| compound | space group | case | theory | remark | result |
|---|---|---|---|---|---|
| AgGaSeSO₈ | No. 8 | - | SevenNet-l3i5 (machine-learned potential) | - | highest Gamma-point phonon wavenumber of the calculated cell 1135 cm⁻¹ |
| BaIrGa2 | R-3m | (11-20) surface, 4.3 Å film | DFT-r2SCAN | - | density of electronic states g(E) within roughly 0.2 eV on either side of the Fermi level 0.639 states/eV per atom |
| (112̄0) Mg₂Cd₃STe₄ surface | No. 160 | 8.9 Å thick film | DFT-r2SCAN | - | valence band maximum below the vacuum level 5.8 eV |
| (112̄0) SrGa₂Si₂ surface | No. 164 | 4.2 Å thick film | DFT (LDA) | - | valence band maximum below the vacuum level 3.8 eV |
| Al₄Sb₃P | No. 74 | - | r2SCAN+rVV10 | doubtful: it includes the strain energy of another functional's geometry | AlP–AlSb mixing energy (P42/mnm endmembers as reference) 43.01 meV per atom |
| Sr2SnO2S2 | C2/m | (010) surface, 9.5 Å film | r2SCAN+D3(BJ) | - | calculated smallest direct gap 2.028 eV |
| BaCaGa2Si2 | P63/mmc | - | DFT-PBEsol | - | density of electronic states g(E) within roughly 0.4 eV on either side of the Fermi level 0.367 states/eV per atom |
| half-Heusler TiPtGe | - | Pt-site Be, substitution level 1/8 | DFT-r2SCAN | - | substitution energy E_sub 3.9 eV |
| USb2 | P4/nmm | P substituting for Sb (5-fold site), 1 in 16 | PET-OMat-S (machine-learned potential) | - | substitution energy E_sub -0.3 eV |
| MgCd₂SSe₂ | No. 156 | - | HISS+SOC | - | calculated band gap Eg 1.4 eV |
| SrPdRuGe₂ | No. 119 | neutral missing Ru atom, 25-site supercell | r2SCAN-L | - | density of electronic states g(E) within roughly 0.4 eV on either side of the Fermi level 0.410 states/eV per atom |
| Ga₆PSb₅ | No. 156 | Sb-site Ge (site 4 of 5), substitution level 1/15 | DFT-r2SCAN | - | calculated E_LUMO − E_HOMO 0.000 eV |